MS1 gives indium at the magnesium position (site 2 of 4) in ordered Mg0.875Zn0.125O (space group R-3m) (14.3% In-doped) (remark: doubtful) a net spin moment of the cell of 0.220 μB and a largest spin moment on one atom of 0.067 μB.
MS1 predicts that a neutral In vacancy (site 4 of 4) in In4GaAs5 (space group Cm) (30-atom cell) (remark: doubtful) has a net spin moment of the cell of 1.038 μB.
DFT (PBEsol) gives Re substituting for Ga in hexagonal InGaO3 (space group P63/mmc) (12.5% Re) (remark: doubtful: the moment doesn't fit the electron count, so bands are partly filled on this k-mesh) a net spin moment of the cell of 3.434 μB and a largest spin moment on one atom of 2.509 μB.
r2SCAN meta-GGA gives rhodium at the zinc position in Cu2ZnSnS4 (space group I-42m) (substituted fraction x = 1/4) (remark: doubtful: the run may have ended in a false, metastable or unconverged electronic or spin state) a net spin moment of the cell of 0.185 μB and a largest spin moment on one atom of 0.112 μB.
DFT (PBEsol) predicts that a neutral vacancy on the tellurium sublattice in ordered PbSe0.5Te0.5 (space group P4/nmm) (32-atom supercell) (remark: doubtful) has a net spin moment of the cell of 0.116 μB and a largest spin moment on one atom of 0.013 μB.
DFT (PBEsol) gives a neutral Al vacancy (site 2 of 2) in ZnAl2SnN4 (space group Pm) (32-atom cell) (remark: doubtful: the moment doesn't fit the electron count, so bands are partly filled on this k-mesh) a net spin moment of the cell of 2.434 μB and a largest spin moment on one atom of 0.571 μB.
r2SCAN meta-GGA gives Ag substituting for Ca in CaSO4 (space group I41/a) (1 in 8) a net spin moment of the cell of 1 μB and a largest spin moment on one atom of 0.361 μB.
r2SCAN meta-GGA predicts that tellurium at the bromine position (5-fold site) in Rb2HfClBr5 (space group I4mm) (substituted fraction x = 1/20) has a net spin moment of the cell of 1 μB and a largest spin moment on one atom of 0.534 μB.
r²SCAN+rVV10 gives C substituting for Ga in Ga2S2Te (space group I41md) (1 in 16) a net spin moment of the cell of 1 μB and a largest spin moment on one atom of 0.277 μB.
r²SCAN+D3(BJ)-ATM predicts that a neutral P interstitial in CaTiP2O8 (space group C2/m) (36-atom cell) has a net spin moment of the cell of 1 μB and a largest spin moment on one atom of 0.693 μB.
DFT (PBEsol) gives rhodium at the tin position in perovskite BaSnO3 (substituted fraction x = 1/8) a net spin moment of the cell of 1 μB and a largest spin moment on one atom of 0.516 μB.
r²SCAN+rVV10 predicts that a neutral Zn-on-Na antisite in post-perovskite NaZnF3 (space group Cmcm) (30-atom cell) has a net spin moment of the cell of 0.926 μB and a largest spin moment on one atom of 0.350 μB.